1. monoclinic Sn2Pb4S2TeSe3 (space group C2): r²SCAN (remark: doubtful) harmonic mean of the directional hole effective masses 0.113 m_0
2. monoclinic K2IBr3 (space group C2/m): mBEEF (remark: doubtful) harmonic mean of the directional hole effective masses 3.303 m_0
3. Mg5S2Se2Te (space group R3m): r²SCAN harmonic mean of the directional hole effective masses 0.510 m_0
4. rhombohedral B6P (space group R-3m), under 15 GPa pressure: r²SCAN (remark: doubtful) harmonic mean of the directional hole effective masses 0.677 m_0
5. Na2BaSiSe4 (space group I-42m): mBEEF harmonic mean of the directional hole effective masses 1.133 m_0
6. trigonal CdBe5Te6 (space group P31m): r²SCAN+D3(BJ)-ATM+SOC harmonic mean of the directional hole effective masses 0.309 m_0
7. RbNa2AgS2 (space group Pnnm): HSE06 (remark: doubtful) harmonic mean of the directional hole effective masses 2.628 m_0
8. cubic LuBa2AsO6 (space group Fm-3m): r²SCAN (remark: doubtful) harmonic mean of the directional hole effective masses 1.688 m_0
9. tetragonal ZnCdSi2Sb4 (space group I-4): LDA harmonic mean of the directional hole effective masses 0.095 m_0
10. cubic AlScF6 (space group Fm-3m): GGA-PBEsol (remark: doubtful) harmonic mean of the directional hole effective masses 2.954 m_0
11. Na2GeBr2Cl2 (space group Cmmm): revTPSS harmonic mean of the directional hole effective masses 1.155 m_0
12. monoclinic Y2CaS3O (space group Cm): vdW-DF2 harmonic mean of the directional hole effective masses 1.071 m_0
13. cubic NbScCa2O6 (space group Fm-3m): GGA-PBEsol (remark: doubtful) harmonic mean of the directional hole effective masses 1.259 m_0
14. monoclinic Bi2CaS4 (space group C2/m): TASK harmonic mean of the directional hole effective masses 0.865 m_0
15. rhombohedral ZrBi2ZnO6 (space group R3): r²SCAN+D3(BJ)-ATM harmonic mean of the directional hole effective masses 1.540 m_0
16. triclinic TiHf3Se8 (space group P1): r²SCAN harmonic mean of the directional hole effective masses 0.337 m_0, largest normal-mode wavenumber at the simulation cell's Brillouin-zone center 254.2 cm^-1, enthalpy of mixing ΔH_mix from the P21/c end members HfSe2 and TiSe2 9.112 meV atom⁻¹
17. rhombohedral Pt3S4O2 (space group R3): rVV10 harmonic mean of the directional hole effective masses 0.853 m_0, Voigt–Reuss–Hill shear modulus 38.29 GPa, VRH Young's modulus 94.78 GPa, largest normal-mode wavenumber at the simulation cell's Brillouin-zone center 403.4 cm^-1, enthalpy of mixing ΔH_mix from the P-3m1 end members PtO2 and PtS2 48.11 meV atom⁻¹, Poisson's ratio (Voigt–Reuss–Hill average) 0.238
18. triclinic CdRbPBr3Cl3 (space group P1): HSE06 (remark: doubtful) harmonic mean of the directional hole effective masses 5.360 m_0
19. orthorhombic CdPb3STe3 (space group Amm2): GGA-PBEsol harmonic mean of the directional hole effective masses 0.116 m_0, Voigt–Reuss–Hill shear modulus 17.88 GPa, VRH Young's modulus 45.42 GPa, Poisson's ratio (Voigt–Reuss–Hill average) 0.270, polycrystalline longitudinal elastic wave velocity vl 2.736 km/s
20. Ba5SrSe2Te4 (space group C2/m): r²SCAN harmonic mean of the directional hole effective masses 0.457 m_0, largest normal-mode wavenumber at the simulation cell's Brillouin-zone center 128.1 cm^-1, enthalpy of mixing ΔH_mix from the Immm end members Sr3SeTe2 and Ba3SeTe2 7.608 meV atom⁻¹
21. Be3ZnS2Se2 (space group R3m): WC harmonic mean of the directional hole effective masses 0.423 m_0
22. rhombohedral Sc2Se3 (space group R-3m): rev-vdW-DF2 harmonic mean of the directional hole effective masses 0.692 m_0, Voigt–Reuss–Hill shear modulus 21.00 GPa, VRH Young's modulus 52.55 GPa, C11 99.67 GPa, C12 24.49 GPa
23. rhombohedral AuCa2P (space group R3m): TASK harmonic mean of the directional hole effective masses 1.171 m_0
24. tetragonal NbScPb2O6 (space group P4/mmm): r²SCAN (remark: doubtful) harmonic mean of the directional hole effective masses 0.497 m_0